Simulation summary

DFT (r2SCAN) predicts that the (101) surface of Ti3Mo2Zn [P4/mmm] (9.0 Å film) has an E_surf of 2.37 J m⁻². BEEF-vdW gives L21 ScNi2Ga(110) surface (6.3 Å film) (remark: doubtful: it includes the strain energy of another functional's geometry) an E_surf of 1.40 J m⁻². SevenNet-l3i5 (machine-learned potential) gives SrGa6(101) surface [P4/nbm] (11.9 Å film) (remark: doubtful: the cells may differ in a second way, such as a distortion that only some of them made, so their differences needn't come from the stated change) an E_surf of 0.42 J m⁻². DFT (r2SCAN) predicts that RbLiBr2(100) surface [Immm] (8.5 Å film) has an E_surf of 0.25 J m⁻². DFT-LDA predicts that Rb2NbO3F(100) surface [I4mm] (4.0 Å film) (remark: doubtful: it includes the strain energy of another functional's geometry) has an E_surf of 0.67 J m⁻². BEEF-vdW predicts that TaAu5(010) surface [Amm2] (8.4 Å film) (remark: doubtful: it includes the strain energy of another functional's geometry) has an E_surf of 1.06 J m⁻². r²SCAN+rVV10 gives Sc2RhGa3(10-10) surface [P63/mmc] (13.6 Å film) an E_surf of 1.54 J m⁻². MACE-MPA-0 (machine-learned potential) gives Co3Ge2(10-11) surface [R-3m] (8.3 Å film) an E_surf of 1.43 J m⁻². optB88-vdW predicts that Ti2WRu(110) surface [P4/mmm] (4.3 Å film) (remark: doubtful: it includes the strain energy of another functional's geometry) has an E_surf of 2.58 J m⁻². PET-OMat-S (machine-learned potential) predicts that the (110) surface of Ti2Ni3Si4 [Cmce] (7.0 Å film) has an E_surf of 1.80 J m⁻². HSE03+SOC gives Nb4Ru(100) surface [C2/m] (12.9 Å film) (remark: doubtful: it includes the strain energy of another functional's geometry) an E_surf of 3.04 J m⁻². WC predicts that the (11-20) surface of KAsF6 [R-3m] (7.5 Å film) has an E_surf of 0.08 J m⁻². DFT (PBEsol) predicts that Ta2W3(11-20) surface [R-3m] (9.0 Å film) has an E_surf of 3.26 J m⁻². DFT (r2SCAN) gives Y4ScAu5(110) surface [P4/mmm] (7.4 Å film) an E_surf of 1.11 J m⁻². DFT (PBEsol) predicts that NiAl2(100) surface [I4/mmm] (10.0 Å film) has an E_surf of 1.71 J m⁻². r²SCAN+D3(BJ) gives Ga3Al2NP4(010) surface [Cm] (7.5 Å film) (remark: doubtful: it includes the strain energy of another functional's geometry) an E_surf of 1.03 J m⁻².